{"compound": "ordered GaP₀.₂As₀.₈", "space_group": "#82", "method": "PBE+D3(BJ)", "hole eff. mass (directional harmonic avg.) [m_0]": 0.075}
{"compound": "B3 aluminum antimonide", "system": "biaxially strained by -4.5% in the (001) plane, cell otherwise fixed", "method": "PBE", "hole eff. mass (directional harmonic avg.) [m_0]": 0.197, "elastic strain energy [meV per atom]": 48.45, "mean in-plane stress (negative in compression) [GPa]": -6.254, "experiment": "unstrained AlSb (F-43m): hole mass = 0.4 m_e (mean value)"}
{"compound": "β-Si3N4", "space_group": "P63/m", "system": "+1.6% uniaxial strain along [0001]", "method": "GLLB-SC", "hole eff. mass (directional harmonic avg.) [m_0]": 1.144}
{"compound": "MgZnO2", "space_group": "R-3m", "method": "WC", "hole eff. mass (directional harmonic avg.) [m_0]": 1.088}
{"compound": "WPb₃O₅BrCl", "space_group": "#63", "method": "PBE", "hole eff. mass (directional harmonic avg.) [m_0]": 0.887}
{"compound": "GaInSSe", "space_group": "#160", "method": "PBEsol+D3(BJ)", "hole eff. mass (directional harmonic avg.) [m_0]": 0.226}
{"compound": "zinc blende aluminum phosphide", "space_group": "#216", "system": "+1.2% axial strain in the [110] direction", "method": "LDA", "hole eff. mass (directional harmonic avg.) [m_0]": 0.345, "elastic strain energy [meV per atom]": 1.091, "applied uniaxial stress (σ > 0 for tension) [GPa]": 1.484}
{"compound": "Zr3Ge3N8", "space_group": "C2", "system": "+1% biaxial strain in the (100) plane, other dimensions held", "method": "PBEsol", "hole eff. mass (directional harmonic avg.) [m_0]": 0.926, "elastic strain energy [meV per atom]": 2.195, "mean in-plane stress (negative in compression) [GPa]": 3.009}